{"formula": "O at the asymmetric 52.2° grain boundary (3 -4 0)/(2 -11 10) (Σ75) in fcc Ir", "case": "lowest-lying configuration found, 3.61 solute atoms nm⁻²", "xc": "DFT (PBEsol)", "remark": "not checked against measurements; the solute changed the boundary's structure", "per-solute average segregation energy vs. the ground-state site in bulk Ir, negative if bound [eV]": -2.50}